DFT results

Formula & Symmetry & Functional & Result \\
\hline
Y8CoRhPd6Sb8 & No. 216 & r2SCAN+rVV10 & maximum magnetic moment on an individual atom 1.61 μ_B; magnetic polarization J 0.03 T; Fermi-level spin polarization magnitude 64 %; ferromagnetic stabilization energy relative to the lowest competing magnetic order 4 meV per magnetic atom \\
MgNi2Bi & Cmcm & r2SCAN+rVV10 & V/N 17.7 Å³ per atom \\
HoCoFeCl7 & C2 & r2SCAN+U+rVV10 & V/N 22.4 Å³ per atom \\
Ti3Al2O & P4132 & r2SCAN & V/N 13.6 Å³ per atom \\
Na7NbO6 & No. 198 & r2SCAN & incompressibility 49 GPa \\
Sr2LaCoO5 & No. 51 & r2SCAN+U & heat of formation -2.78 eV atom⁻¹ \\
ordered In0.5GaAl0.5O3 & No. 11 & r2SCAN & volumetric mass density 5.64 g cm⁻³; energy relative to competing phases 29 meV/atom \\
Ca2NiSi3 & Fmmm & r2SCAN & heat of formation -0.60 eV atom⁻¹ \\